## amorphous SiO2 with 4.1 × 10¹⁴ OH groups/cm², reaction (O)2Si(SiCl3)Cl* + H2O → (O)2Si(SiCl3)(OH)* + HCl (co-reactant's ligand exchange; following O-H* + Si2Cl6 → O-Si(SiCl3)Cl2* + HCl and then O-H* + O-Si(SiCl3)Cl2* → (O)2Si(SiCl3)Cl* + HCl; the grafted Si is bonded to two O of the surface; SiCl3 = trichlorosilyl), 1.45 nm² cell
r²SCAN+rVV10 results
remark: not checked against measurements; one patch of a glass that a learned potential made
reactant Ead (negative for exothermic adsorption): -0.57 eV
reaction energy from separated reactants to separated products: -0.14 eV
relative energy of the adsorbed product state before desorption (separated reactants = 0): -0.60 eV
desorption energy of the gas-phase product: 0.46 eV